Formula & Space group & System & Theory & Remark & Calculated band gap E$_{g}$ [eV] \\
\hline
Ba$_{2}$PdS & P4/mmm, no. 123 & - & LDA & - & 0.00 \\
Cs$_{3}$RbOCl$_{2}$ & Immm, no. 71 & - & TASK & - & 3.22 \\
HfNb$_{2}$MoC$_{4}$ & C2/m, no. 12 & -1.5% strain applied along the [001] axis & MS-PBEl & - & 0.00 \\
MoPtAu & Cmmm, no. 65 & at the lattice parameters of MoPdPt & BEEF-vdW & - & 0.00 \\
Ni$_{2}$CoGe & F-43m, no. 216 & - & LDA & - & 0.00 \\
ordered Cd$_{0.2}$Hg$_{0.4}$Zn$_{0.4}$S & R3m, no. 160 & - & r2SCAN-L & - & 0.54 \\
chromium thiochloride & Pmmn, no. 59 & - & HSE12 & - & 2.38 \\
Ta$_{4}$N$_{5}$ & I4/m, no. 87 & - & WC & - & 0.00 \\
Zr3SSe2Te3 & P3m1 & on the lattice of Pt3SSe2Te3 & HSE06 & - & 0.00 \\
ZrTaSn$_{2}$Te$_{8}$ & P2/m, no. 10 & - & HSE06+D3(BJ) & - & 0.00 \\
Re3Fe & P63/mmc & - & PBEsol+SOC & - & 0.00 \\
YCrFeCoC & Pmmm, no. 47 & -1.5% biaxial strain parallel to (001) & r2SCAN & - & 0.00 \\
KInS & Cmcm, no. 63 & - & PBEsol & doubtful: the gap is so narrow that the bands may be crossed or inverted & 0.13 \\
MgBe$_{3}$Ge$_{4}$P$_{8}$ & C2, no. 5 & -1.5% biaxial strain parallel to (001) & HSE06 & - & 1.62 \\
SrFe$_{2}$Se$_{6}$ & P-31m, no. 162 & - & MS0 & - & 0.00 \\
ordered Cu$_{2}$Zn$_{0.5}$Cd$_{0.5}$SnS$_{4}$ & C2, no. 5 & +2% biaxial strain parallel to (001) & HSEsol & - & 1.18 \\